Calculated properties

HSEsol run on Cd2CoMgO4 (Cm, no. 8) finished: total magnetic moment per atom = 0.00 Bohr magnetons per atom
DFT-PBE run on TlCrS2 (R-3m) (remark: not the ground state) finished: total magnetic moment per atom = 0.00 Bohr magnetons per atom [lab value: TlCrS2 (phase not stated): saturation moment per atom 0.497 μB (powder, 3 K)]
AM05+U run on CdMn2Se4Zn (Pm, no. 6), +3% isotropic strain within the (100) plane finished: total magnetic moment per atom = 0.00 Bohr magnetons per atom
DFT-PBEsol run on BrNdO (Cmme, no. 67), uniaxial [100] strain of +1.5%, laterally clamped finished: total magnetic moment per atom = 0.00 Bohr magnetons per atom
RPBE run on CrF5Sc (Immm, no. 71) finished: total magnetic moment per atom = 0.57 Bohr magnetons per atom
optB86b-vdW run on AgCo4Cu3 (I4/mmm, no. 139), uniaxially strained by +2.4% along [001] finished: total magnetic moment per atom = 0.86 Bohr magnetons per atom
DFT-PBEsol run on C14 Laves phase Fe2Ti (P63/mmc, no. 194), -2.4% isotropic strain within the (0001) plane finished: total magnetic moment per atom = 0.22 Bohr magnetons per atom
DFT-PBE run on Bi2FeI2Os (P2/m, no. 10), +3% isotropic strain within the (100) plane finished: total magnetic moment per atom = 0.33 Bohr magnetons per atom
DFT (LDA) run on FeMn2Te3 (R32, no. 155), -0.75% isotropic strain within the (0001) plane finished: total magnetic moment per atom = 1.55 Bohr magnetons per atom
DFT (LDA) run on CoPtCu2 (Pmmm) finished: total magnetic moment per atom = 0.49 Bohr magnetons per atom
r2SCAN+rVV10 run on FeNiO2 (P4/mmm), -2.25% biaxial strain in the (001) plane finished: total magnetic moment per atom = 1.50 Bohr magnetons per atom
DFT-PBE run on ordered Ta0.5Nb0.5Co2 (P-6m2, no. 187), antiferromagnetic order between adjacent (11-20) planes (remark: doubtful) finished: total magnetic moment per atom = 0.00 Bohr magnetons per atom
DFT-r2SCAN run on Nd2O2Se (P-3m1, no. 164), -1% isotropic strain within the (0001) plane finished: total magnetic moment per atom = 1.20 Bohr magnetons per atom
DFT-HSE06 run on MgNiO6Ti2 (R3, no. 146), -1% isotropic strain within the (0001) plane finished: total magnetic moment per atom = 0.20 Bohr magnetons per atom
DFT-PBE run on CdCrF4 (I4/mcm, no. 140), sheared by +4.5% between the [110] and [001] axes finished: total magnetic moment per atom = 0.67 Bohr magnetons per atom
DFT-PBEsol run on Fe4N (P-43m) finished: total magnetic moment per atom = 1.66 Bohr magnetons per atom [lab value: Fe4N (Pm-3m): saturation moment per atom 1.8 μB (approximate, magnetometer)]